{"formula": "Ti2NbC3", "sg": "Pnma", "xc": "GGA-PBEsol", "modulus of rigidity (G) [GPa]": 209, "E [GPa]": 505}
{"formula": "CoIrSb4C6O6F26", "sg": "P1", "xc": "r²SCAN+rVV10", "formation energy [eV per atom]": -1.90}
{"formula": "TaGe32Si31", "sg": "P-43m", "xc": "r2SCAN meta-GGA", "formation energy [eV per atom]": 0.06}
{"formula": "Zr4GaN2(0001) surface", "sg": "P63/mmc", "xc": "GGA-PBEsol", "surface energy γ [J/m2]": 1.97}